Computed values

Formula & Symmetry & Case & Method & Remark & Result \\
\hline
Ti$_2$NbSi$_6$ & C222 & - & PBEsol & - & lowest optical phonon at the zone centre (negative if imaginary) 128.0 cm⁻¹ \\
Zr$_8$Cu$_2$FeNi & P422 & - & r2SCAN & - & energy of formation -0.11 eV/atom \\
Ge$_2$Si$_3$ & I$\bar{4}$m2 & neutral Si self-interstitial, supercell of 30 atoms & r2SCAN & - & largest shift of a host atom 1.407 Å \\
Co$_3$Al$_4$ & R$\bar{3}$m & - & EAM (force field) & - & lowest optical phonon at the zone centre (negative if imaginary) 146.0 cm⁻¹ \\
Ni(110) slab & Fm$\bar{3}$m & thickness t = 3.7 Å & PBEsol & - & net moment 0.75 μB/atom \\
SnGe$_2$Si$_5$ & Amm2 & Ga substitutional on Sn, 1/4 substitution & PET-MAD-S 1.6 (machine-learned potential) & - & substitution energy -0.49 eV \\
ScHfIr$_2$(110) slab & P4/mmm & thickness t = 6.6 Å & r2SCAN & - & surface energy 1.99 J/m2 \\
MnTiF$_6$ & Fm$\bar{3}$m & - & MACE-MPA-0 (machine-learned potential) & - & volume 16.3 Å³/atom \\
KNa$_2$VO$_4$(100) slab & I$\bar{4}$2m & thickness t = 8.6 Å & r2SCAN & - & ionization energy 6.45 eV \\
Sc$_4$RhPd$_2$Ag(10$\bar{1}$0) slab & R$\bar{3}$m & thickness t = 4.0 Å & r2SCAN & - & density of states within about 0.2 eV of the Fermi level 0.747 states/eV per atom \\
SrV$_3$O$_8$ & C2/m & - & HSE06 & - & net moment 0.08 μB/atom \\
YAu$_2$GaAl & P4/nmm & neutral missing Ga atom, supercell of 30 atoms & r2SCAN-L & - & density of states within about 0.4 eV of the Fermi level 0.458 states/eV per atom \\
Gd3AlO6 & Cmc21 & neutral Cu interstitial, 40-atom cell, from the pure elements & MACE-MPA-0 (machine-learned potential) & - & defect formation energy 3.15 eV \\
Y$_2$Co$_3$Ge & R$\bar{3}$m & - & r2SCAN & - & density of states within about 0.4 eV of the Fermi level 1.042 states/eV per atom \\
LuBiO$_4$(100) slab & P2$_1$/c & thickness t = 7.6 Å & PBEsol & - & electron affinity 5.08 eV \\
Pt7Cu & Fm-3m & Fe substituting for Cu, 1 in 4 & PBEsol & doubtful & substitution energy -0.36 eV \\